First-principles data

Calculations on Ba2BiInO6 in Fm-3m with DFT-r2SCAN yield a density of 7.61 g/cm³ and a cohesive energy of 4.72 eV/atom.